PET-OMat-S (machine-learned potential) run on Ag3Co (I4/mmm) (remark: not the ground state) finished: lowest optical phonon at the zone centre (negative if imaginary) = 110.2 cm⁻¹
r2SCAN meta-GGA run on Hf3Ge3N8 (R-3m), -3% biaxial strain in the (11-20) plane finished: lowest optical phonon at the zone centre (negative if imaginary) = 81.43 cm⁻¹, mean electronic relative permittivity = 7.556, long-wavelength refractive index (mean over directions) = 2.749
GFN1-xTB (tight binding) run on BN (P-6m2) finished: lowest optical phonon at the zone centre (negative if imaginary) = 10.18 cm⁻¹
PET-OMAD-S (machine-learned potential) run on CuCd₃ (Pmm2) finished: lowest optical phonon at the zone centre (negative if imaginary) = 79.54 cm⁻¹
HSE06 hybrid DFT run on ordered Ga₀.₂₅Al₀.₇₅As₀.₇₅Sb₀.₂₅ (P3m1), biaxially strained by -1.2% in the (0001) plane finished: lowest optical phonon at the zone centre (negative if imaginary) = 46.92 cm⁻¹
PET-OMat-S (machine-learned potential) run on CsYSe2 (P-3m1) finished: lowest optical phonon at the zone centre (negative if imaginary) = 42.79 cm⁻¹, mean lattice thermal conductivity at 300 K = 2.089 W/(m K), lattice thermal conductivity across the c axis at 300 K = 2.534 W/(m K), lattice thermal conductivity along the c axis at 300 K = 1.198 W/(m K), mean lattice thermal conductivity at 300 K with a single isotope of each element = 2.099 W/(m K)
DFT (PBEsol) run on Si₄C₃Ge (Pmm2), external pressure of 3 GPa finished: lowest optical phonon at the zone centre (negative if imaginary) = 136.7 cm⁻¹
SevenNet-l3i5 (machine-learned potential) run on In₂Sc₂Y₃N₇ (I4/mmm) finished: lowest optical phonon at the zone centre (negative if imaginary) = 71.58 cm⁻¹
r2SCAN meta-GGA run on BiAlZn₂O₆ (R3), (11-20) biaxial strain, ε∥ = -3%, ε⊥ = 0 finished: lowest optical phonon at the zone centre (negative if imaginary) = 142.7 cm⁻¹, mean electronic relative permittivity = 4.822, long-wavelength refractive index (mean over directions) = 2.196
r2SCAN+D4 run on brownmillerite-type Al₂Ca₂O₅ finished: lowest optical phonon at the zone centre (negative if imaginary) = 163.7 cm⁻¹, mean electronic relative permittivity = 3.211, long-wavelength refractive index (mean over directions) = 1.792
DFT (PBEsol) run on rhombohedral V₂O₃, biaxially strained by +1% in the (11-20) plane finished: lowest optical phonon at the zone centre (negative if imaginary) = 222.6 cm⁻¹
HSE12s run on Sr2GaO4 (I4/mmm) finished: lowest optical phonon at the zone centre (negative if imaginary) = 108.7 cm⁻¹